Calculated properties

| Formula | Symmetry | Method | Average atomic basin volume of potassium from Bader analysis [Å^3] | Average atomic basin volume of cobalt from Bader analysis [Å^3] | Average atomic basin volume of arsenic from Bader analysis [Å^3] |
|---|---|---|---|---|---|
| KCo2As2 | I4/mmm | r²SCAN | 19.8 | 12.7 | 25.2 |